Calculated properties

Formula, Symmetry, System, Functional, Remark, Result
Ti4IrRh3Sb4, P-43m, -, DFT (PBEsol), -, CBM effective mass 0.63 m₀
tantalum disilicide, Cmcm, on the lattice of ZrSi2, r2SCAN meta-GGA, -, "near-Fermi-level density of states (DOS, window half-width ≈ 0.2 eV) 0.407 states/eV per atom"
TiTa3V2N6, R32, -, PBEsol+DMFT, -, maximum PM-phase persistent d-shell moment 0.255 μ_B; largest instantaneous d-electron local moment 1.731 μ_B; quasiparticle mass enhancement 1.219
MoAlGe, P3212, -, DFT (PBEsol), without LO-TO splitting, highest phonon wavenumber at q = 0 (without LO–TO splitting) 365 cm-1
HfV2AlIn3, Fmm2, -, PET-OMat-S (machine-learned potential), -, G_VRH 50.80 GPa; Young's modulus (Voigt–Reuss–Hill average) 130.5 GPa; highest phonon frequency at q = 0 for the cell used in the calculation 307.0 cm-1; ΔE_mix vs. I4/mmm HfV2In4 and I4/mmm HfV2Al4 23.77 meV/atom; Poisson's ratio (Voigt–Reuss–Hill average) 0.284; isotropic aggregate V_P 4.527 km/s
AgCuF6, P312, +2.4% shear strain between [11-20] and [1-100], DFT (PBEsol), without LO-TO splitting, highest phonon wavenumber at q = 0 (without LO–TO splitting) 501 cm-1
Ba2H3Br, P-3m1, -, DFT (PBEsol), -, wavenumber of the lowest-lying optical phonon at the Brillouin zone centre (negative if imaginary) 71.69 cm-1; average high-frequency dielectric constant 4.590; n_∞ (orientational average) 2.142; optical birefringence (extraordinary minus ordinary) -0.129
LaHI2, P63/mmc, -, DFT-LDA, -, calculated smallest direct gap 2.773 eV